Calculated properties

We ran r2SCAN with half a core hole on the O atom (of those within 4 Å) whose 1s level changes most at an O vacancy (charge 0) in non-crystalline InGaZnO4 formed by cooling at 270 kelvin per picosecond (remark: such values missed their lab check; a learned potential made the glass; some sites aren't minima in HSE06; some sites include a lasting rearrangement of the glass) and found that its maximum over 16 sites of the intensity-weighted mean energy of the O K-edge absorption in the 528–548 eV range, with 1 eV broadening and calibration to the measured ZnO peak is 539.08 eV, its 1σ scatter in the centre of gravity of the oxygen K-edge absorption among 16 sites is 0.21 eV, its avg. O K-edge XAS ΔE_onset (16 sites, ref. same atom without defect) is -0.51 eV, its change in onset energy of an atom's O K-edge absorption on introducing the defect, lowest of 16 sites is -1.07 eV, its O K-edge XANES onset shift vs. the same atom without the defect (max of 16 sites) is -0.02 eV and its O K-edge onset shift std. dev. (1σ, 16 sites) is 0.30 eV.